DFT results

compound	space group	case	method	remark	result
A15 ReMo₃	-	-	PBE	-	density of states within about 0.4 eV of the Fermi level 0.816 states/eV per atom
L10 PtPd	-	-	WC	doubtful	density of states within about 0.4 eV of the Fermi level 1.566 states/eV per atom
rock-salt ZrC	Fm-3m	Ta substituting for Zr, 6.25% Ta	PBEsol	-	density of states within about 0.4 eV of the Fermi level 0.171 states/eV per atom
LaRh3B	Pm-3m	N substituting for B, 1 in 8	r2SCAN	doubtful	density of states within about 0.4 eV of the Fermi level 0.458 states/eV per atom
MoWC₂	Pmm2	Nb_Mo, 25% Nb	PBEsol	-	density of states within about 0.4 eV of the Fermi level 0.266 states/eV per atom
NbSi₂C₃	P3m1	Si_Nb⁰, 24-atom cell	PBEsol	-	density of states within about 0.4 eV of the Fermi level 0.263 states/eV per atom
CoNiO3	R-3	neutral Li interstitial, 40-atom cell	LDA	-	density of states within about 0.4 eV of the Fermi level 0.596 states/eV per atom; spin polarisation near the Fermi level 25.48 %; net spin moment of the cell 8.58 μB; largest spin moment on one atom 0.760 μB
MoRe₃O₁₂	P4/mmm	-	r2SCAN+rVV10	-	density of states within about 0.4 eV of the Fermi level 0.209 states/eV per atom
WNb₃S₃Se₄Te	Cm	-	rev-vdW-DF2	-	density of states within about 0.4 eV of the Fermi level 0.613 states/eV per atom; energy of mixing from W4S3Se4Te and Nb4S3Se4Te in the Cm structure -2.065 meV/atom
2H-tantalum disulfide	P6₃/mmc	-	MS2	doubtful	density of states within about 0.4 eV of the Fermi level 0.601 states/eV per atom
MoWTaN₃	P3m1	Hf_W, 1 in 4	r2SCAN+rVV10	-	density of states within about 0.4 eV of the Fermi level 0.369 states/eV per atom
LaIn2Ga4	Cmm2	-	PBEsol	doubtful	density of states within about 0.4 eV of the Fermi level 0.236 states/eV per atom